With SOGGA, we obtain for ZrPb2O2Se2 [I4/mmm, #139] (+2% uniaxial strain parallel to [110]) a hole effective mass m_h* harmonically averaged over directions of 0.264 m_e, a strain energy per atom of 4.878 meV per atom and a σ_uniaxial (tensile > 0) of 4.019 GPa. With r2SCAN+D3(BJ), we obtain for C28H24N2O4S4 [P-1, #2] (external pressure of 3 GPa) (remark: doubtful) a hole effective mass m_h* harmonically averaged over directions of 6.702 m_e. Calculations on B2PAs [I-42d, #122] (+0.8% uniaxial strain parallel to [001]) with GFN1-xTB (tight binding) yield a hole effective mass m_h* harmonically averaged over directions of 0.224 m_e, a strain energy per atom of 0.628 meV per atom and a σ_uniaxial (tensile > 0) of 2.026 GPa. With vdW-DF2, we obtain for Sr2ScNbO6 [I4/m] (remark: doubtful) a hole effective mass m_h* harmonically averaged over directions of 2.190 m_e. Calculations on SnPb4Se2Te3 [R3m, #160] with revTPSS yield a hole effective mass m_h* harmonically averaged over directions of 0.168 m_e. With LDA+U, we obtain for the strontium bismuth titanium oxide SrBi2TiO6 [R3, #146] a hole effective mass m_h* harmonically averaged over directions of 2.159 m_e. Calculations on CH3F [P21/c, #14] with rMS-RPBEl (remark: doubtful) yield a hole effective mass m_h* harmonically averaged over directions of 3.304 m_e. Calculations on the actinium cadmium bismuth oxide AcCd2BiO6 [R3, #146] with r²SCAN (remark: doubtful) yield a hole effective mass m_h* harmonically averaged over directions of 2.586 m_e. With optB86b-vdW, we obtain for the indium phosphide InP (shear strain of +4.5% between the [001] and [110] directions) a hole effective mass m_h* harmonically averaged over directions of 0.093 m_e, a strain energy per atom of 6.734 meV per atom and a shearing stress of 1.846 GPa. As measured, unstrained InP (F-43m) has a hole mass of 0.6 m_e (298 K, density-of-states). With r²SCAN, we obtain for MgAsP [Pna21, #33] a hole effective mass m_h* harmonically averaged over directions of 0.918 m_e. Calculations on chalcopyrite ZnSiP2 (ε_biax = +0.8% in the (001) plane) with r²SCAN yield a hole effective mass m_h* harmonically averaged over directions of 0.285 m_e, a strain energy per atom of 1.107 meV per atom and a mean biaxial stress (tension positive) of 1.160 GPa. Experimentally, unstrained ZnSiP2 (I-42d) has a hole mass of 0.4 m_e. With PBEsol, we obtain for the calcium potassium iodide CaK2I4 [C2/m, #12] a hole effective mass m_h* harmonically averaged over directions of 0.906 m_e, a Hill-averaged shear modulus G_H of 6.84 GPa, an isotropic Young's modulus in the Voigt–Reuss–Hill (VRH) scheme of 17.28 GPa, a VRH Poisson's ratio of 0.263 and a polycrystalline longitudinal sound velocity of 2.414 km s⁻¹.